With DFT (PBEsol), we obtain for Al3 As3 In1 P1 (Pmm2, #25) (uniaxial strain ε = -3% along [010]) (remark: without LO-TO splitting) a highest Γ-point phonon frequency of 421 cm⁻¹.
Calculations on Ca2 O7 P2 (C2/m, #12) with r2SCAN meta-GGA (remark: without LO-TO splitting) yield a highest Γ-point phonon frequency of 1106 cm⁻¹.